With PBEsol, we obtain for yttrium-doped zinc blende GaN, 4.17 at.% on the cation sublattice (fully relaxed, single Ga46Y2N48 SQS) (remark: not checked against measurements) a lattice constant a of 4.528 Å.
With rev-vdW-DF2//r²SCAN+rVV10, we obtain for HNMe2 adsorbed on hydroxylated α-Al2O3(0001), with 15.3 bridging OH per nm² (undissociated, 0.73 molecules/nm²) (remark: not checked against measurements) an electronic adsorption energy ΔE_ads, exothermic negative of -0.60 eV.